r2SCAN+rVV10 gives the reaction B-N + H2O → B-OH + H-N of one molecule with one B-N bond in H-containing amorphous SiBCN (8 at.% H, simulated as Si28B24N54C8H10) (single representative site, initially r(B–N) = 1.43 Å, 3 N on the attacked B, 3 B on the leaving N, angles to the bond 111°/123°, transition state) (remark: the glass is a bond-switching model; the attacked bond doesn't fully break) a Bader charge on B at the site of attack of 2.31 e, a partial charge (Bader) on the leaving N of -2.15 e, a q_Bader(O of the molecule) of -1.32 e and a Bader charge q(H) of the transferred atom of 0.56 e.

RPBE//rev-vdW-DF2 predicts that NH3 on Mo(110) with 1.7 preadsorbed (CH3)3CN per nm² (A = 1.75 nm²) (remark: the same calculation in rev-vdW-DF2 missed its lab check on clean surfaces; the clean surface's cell may differ in width) has a shift in adsorption energy vs. the clean surface (positive if weaker) of 0.04 eV.

r2SCAN-D4//PBE0-D3(BJ) predicts that the gas-phase reaction SnMe3(NEtMe) → SnMe3(NHMe) + C2H4 (remark: not checked against measurements) has a single-step enthalpy barrier at 298 K of 238.2 kJ mol⁻¹.

PBEsol on HSE06 geometries predicts that the model's 2 O atoms bonded to two Ga and two In in the amorphous InGaZnO4 in a stack of amorphous SiO2 on amorphous InGaZnO4 (model 2) (remark: atoms' shifts narrowly missed their lab check; one small model of the interface) has a mean initial-state O 1s core-level shift (CLS), referenced to the average BE inside the a-InGaZnO4 of 0.39 eV, an initial-state O 1s XPS shift (minimum, referenced to the average peak position inside the amorphous InGaZnO4 film) of 0.26 eV and a max initial-state ΔEB(O 1s) relative to the average EB inside the amorphous InGaZnO4 of 0.52 eV.

r2SCAN predicts that two H at a single O vacancy site in InGaZnO4 in the amorphous phase (EF = E_CBM, μ referenced to ½O2 and ½H2) (remark: a learned potential made the glass; not checked against measurements; some of its traps are shallow in r2SCAN, and may ionise in a larger cell) has a root-mean-square deviation of the formation energy from its site average, charge 0 of 0.43 eV.

PBE0-D3(BJ)//ωB97X-D3(BJ) predicts that the gas-phase ion-pair formation e⁻ + Nb(NtBu)H → NbH⁻ + NtBu⁺ (rearranged) + e⁻ (remark: not checked against measurements; a ground state's spin is unsure) has a 0 K thermochemical limit for the reaction of 10.62 eV.

PBEsol on HSE06 geometries gives interstitial C in monoclinic HfO2 (P21/c) (charge +3, spin 1/2, about C1 symmetry) (remark: this charge is never the stable one) a N↑ − N↓ summed over all C atoms of 0.54 electrons, a N↑ − N↓ summed over all Hf atoms of 0.06 electrons and a N↑ − N↓ summed over all O atoms of 0.40 electrons.

ωB97M-V//ωB97X-D3(BJ) gives the gas-phase reaction SbI3⁻ → SbI2⁻ + I (remark: not checked against measurements; a ground state's spin is unsure) a ΔE_diss(0 K) of 2.06 eV.

optB88-vdW//r2SCAN+rVV10 gives the reaction [C6H6N]* + MoCl5 → Cl* + [C6H6N]MoCl4 at a full inhibitor layer of aniline (bound by aniline + OH* → C6H6N* + H2O; 4.2 per nm²) on Cu2O(100) with 5.6 bridging OH per nm² (a model of copper's native oxide) (1.43 nm² cell) (remark: not checked against measurements; a surface atom is drawn up, over an unknown barrier; in the adsorbed product the ligand only bridges to the surface; other bonds change too) a reaction energy before product desorption, relative to the separated reactants of 0.54 eV.

PBE0-D3(BJ)//ωB97X-D3(BJ) predicts that gas-phase NH2⁺ formation via e⁻ + W(NH2)2 → W(NH2) + NH2⁺ + 2e⁻ (remark: not checked against measurements; a ground state's spin is unsure) has a 0 K thermochemical limit for the reaction of 15.23 eV.

r2SCAN predicts that oxygen interstitial (O_i) in a-In-Ga-Zn-O with In:Ga:Zn = 3:1:1 (site relaxing to a peroxide at q = 0, d(O–Ga) = 2.08 Å and d(O–In) = 2.11 Å on the first O, d(O–In) = 2.18, 2.24, 2.43 Å on the second) (remark: a learned potential made the glass; not checked against measurements, and a related check on crystals missed; the RPA puts such levels lower in energy; one site in one model) has a trap depth Ec − Et (0/-2) of 0.75 eV.

r2SCAN gives an O atom (bonded to 2 In, 1 Ga and 1 Zn; 2.26 Å from the defect) at an O vacancy holding one H (charge +1; as H on metal; the missing O was bonded to 2 In and 2 Ga; nearest metals Ga at 1.8 Å, Ga at 2.1 Å, In at 2.5 Å, In at 2.5 Å and Zn at 3.2 Å) in amorphous In-Ga-Zn oxide (In:Ga:Zn = 4:2:3) (remark: not checked against measurements; a learned potential made the glass; without the cell's charged background, about 0.2 eV higher per unit of positive charge; with the core hole its sign may differ) an initial-state oxygen 1s core-electron binding energy minus its mean value in the film without defects of 0.60 eV and a defect-induced initial-state shift in the O 1s binding energy of the same atom of 0.47 eV.